Computed values

SiO2/Si(001) (model 3), Si atom (bonded to 4 Si at 2.35 to 2.39 Å; 2.3 Å from the defect's centre; 3.3 Å into the Si from the interface) at a Si vacancy (charge -1; spin moment 1 μB; 4.8 Å into the Si from the interface) in a stack | HSE06 ΔSCF (remark: atoms' shifts narrowly missed their lab check; one small model of the interface; the mean of any spin-split line; atoms move off their sites; the frozen core made Si's shifts 12% too large in test molecules) | core-level Si 2p binding-energy shift (relative to the same atom without the defect) -0.48 eV
diamond cubic Si (Fd-3m), C on Si's site next to S on Si's site, charge 0, atom: Si with 1 S at 2.31 Å and 3 Si at 2.33 to 2.37 Å, 2.3 Å from the defect | PBEsol ΔSCF on r2SCAN geometries (remark: such values missed their lab check; one k-point can split like atoms by about 0.3 eV; the frozen core may make Si's shifts 10 to 20% too large) | core-level Si 2p binding-energy shift (relative to the perfect crystal) 0.74 eV